DFT results

With BEEF-vdW, we obtain for Sr2Na4SeS3 (Cm) an enthalpy of mixing ΔH_mix from the P-3m1 end members SrNa2S2 and SrNa2Se2 of 4.658 meV per atom.